LiIn2AsTeSe(0 1 0) surface in Imm2, against: TiO2 by r²SCAN+rVV10 -> semilocal ionisation energy 5.29 eV, semilocal electron affinity 4.55 eV
Sr5LaAlHf3Ge2O18 in P21/m, (001) surface, against: GaN by DFT-r2SCAN (remark: from the mean of two faces 1.3 eV apart; about 0.3 eV more on a face of like energy) -> semilocal ionisation energy 4.84 eV, semilocal electron affinity 0.11 eV
VO(AsO4) in P4/n, (001) surface by r²SCAN+rVV10 -> semilocal ionisation energy 9.10 eV, semilocal electron affinity 6.79 eV
Nb5V7O30(0 1 0) surface in P2 by r²SCAN+rVV10 -> semilocal ionisation energy 8.93 eV, semilocal electron affinity 7.06 eV
KY2AgO4 in P-3m1, (0001) surface, against: InP by DFT-r2SCAN (remark: about 3.5 eV more on a face of like energy) -> semilocal ionisation energy 1.04 eV, semilocal electron affinity -2.30 eV
RbTa2SbO8(1 0 0) surface in P2/c by r²SCAN+rVV10 -> semilocal ionisation energy 3.80 eV, semilocal electron affinity 0.48 eV
Ba10Zr4TiS20(0 0 1) surface in I4/m, against: TiO2 by r²SCAN+rVV10 -> semilocal ionisation energy 4.57 eV, semilocal electron affinity 3.87 eV
BiScO4 in P2/c, (11-1) surface by r²SCAN+rVV10 (remark: a learned potential puts a cut that couldn't be used 0.09 J/m² lower) -> semilocal ionisation energy 7.74 eV, semilocal electron affinity 6.02 eV